DFT results

formula, symmetry, functional, net magnetic moment [μB/atom]
orthorhombic aluminium monoxycarbide (Al₂CO), "Pna2₁, orthorhombic", DFT-PBE, 0.00
tetragonal Nb₄Zr, "P4/nmm, tetragonal", r2SCAN+rVV10, 0.00
Mn2Fe2Co3Ni, P4/mmm, DFT-r2SCAN, 2.37
Cr4CN2Cl2, P-3m1, r2SCAN+rVV10, 0.00
tetragonal Al₂Tl₂RbF₉, "P4bm, tetragonal", DFT-r2SCAN, 0.00
K3BaCu7S6, C2/m, DFT-r2SCAN, 0.00
tetragonal Mo₄K₃O₁₂, "P4/mmm, tetragonal", DFT-r2SCAN, 0.00
CdNi2TeO6, R3, r2SCAN+U, 0.00